bare Ge(001)-2×1, band of the Ge-P stretch of PH2 bonded to Ge (one mode per cell) at the reacting site after the step PH3(g) → PH2* + H* (at the two atoms of one dimer (bare Ge and bare Ge)), 2.6 nm² supercell by PBEsol (remark: not checked against measurements; the product may have lower forms) → IR intensity per cell from the dynamic dipole normal to the surface 1.3 km/mol
P substituting for Ru at the Σ9 (221)[1-10] symmetric tilt grain boundary in CsCl-type RuAl, one solute per 0.80 nm² of boundary area by r²SCAN (remark: not checked against measurements) → solute segregation energy to the energetically preferred site from a substitutional site in bulk RuAl (negative if bound) -1.88 eV
aminated monoclinic HfO2(001), with 3.8 bridging NH2 and 3.8 bridging OH per nm², surface Hf atom (bonded to 5 O and N, and to As of the adsorbate; 1.3 Å below the adsorbate-free surface's top heavy atom) beside intact adsorbed AsH3, coverage 0.95 per nm² by r2SCAN ΔSCF on r2SCAN+rVV10 geometries (remark: its lab check passed, but had no case like this; the surface is metastable, as it has a lower form; its calibration, in a metal, may not carry over; less sure for a transition metal in a compound) → Hf 4f7/2 binding energy (referenced to the vacuum level of the adsorbate-free surface, calibrated to one measured line) 20.58 eV
neutral Zn–S bond hydrolysis in Zn(OH)(H2O)2–SH (ZnS cluster model) in water, hydrolytic cleavage in neat water with 3 additional explicit waters by ωB97M-V/SMD//B3LYP-D4 (remark: this method missed its lab check; the change with temperature is unreliable; the metal has fewer neighbors than in many solids, so may react far more easily than its film; the metal may hold too few waters; ωB97M-V's barriers on metals are below measured ones) → Δ‡G at 80 °C (greatest increase from the reactants or any preceding local minimum) 66.5 kJ mol⁻¹, log10 of the pseudo-first-order Eyring rate constant per bond in s⁻¹ at 80 °C in pure water 3.0, Δ‡G at 160 °C (greatest increase from the reactants or any preceding local minimum) 82.7 kJ mol⁻¹, log10 of the pseudo-first-order Eyring rate constant per bond in s⁻¹ at 160 °C in pure water 3.0
gaseous AlMe2Ph, name: dimethyl(phenyl)aluminium by binary-encounter-Bethe (BEB) theory on G0W0 levels//ωB97X-D3(BJ) (remark: not checked against measurements) → E(σ_max) for electron-impact ionization 68 eV
zinc-blende GaAs (F-43m), interstitial Fe, charge +1, spin 3/2, about C3v symmetry by PBEsol on HSE06 geometries → summed spin population Σρ(As) 0.22 electrons, summed spin population Σρ(Fe) 2.67 electrons, summed spin population Σρ(Ga) 0.11 electrons
reaction of [Cu(H2O)6]²⁺ with C6H18N4 in water to give [Cu(C6H18N4)(H2O)]²⁺ and 5 H2O, ligand, in any protonation state: triethylenetetramine by PBE0-D3(BJ)/SMD//B3LYP-D4 with no outer waters (remark: the same calculation in ωB97M-V/SMD missed its lab check; the method's mean absolute error on like measurements is 10.0 log units) → log10 of the complex formation constant at 25 °C 40.3
amorphous In-Ga-Zn oxide (In:Ga:Zn = 10:1:1), In atom (with a share of the trapped electrons; neighbours O at 2.11, 2.15, 2.15 and 2.17 Å; nearest metal In at 2.99 Å; 1.99 Å from the defect) at an O vacancy holding one H (charge -1; as H on metal; the missing O was bonded to 4 In; nearest metals In at 2.0 Å, In at 2.0 Å, In at 2.5 Å, In at 2.5 Å and Zn at 3.4 Å) by r²SCAN (remark: a learned potential made the glass; it may ionize in a larger cell; metals trap two of the electrons, and in HSE06 such forms are almost never as stable as charge +1) → gain ΔN_s in sphere-integrated s-state occupation, referenced to the same atom in the defect-free system 0.07